AlN(0001) at an F coverage of 3/4 relative to the outermost Al atoms, recoil ejection of AlF2 from the surface, AlF<sub>2</sub> incl. shared ligands, outward surface-normal kick, 3 Al-N, 2 F-Al surface bonds, Al 1.69 Å below the top atom, 1.00 nm² cell, 0 K by r2SCAN => mean partial charge from Bader analysis on the nitrogen attached to it before momentum transfer -2.36 e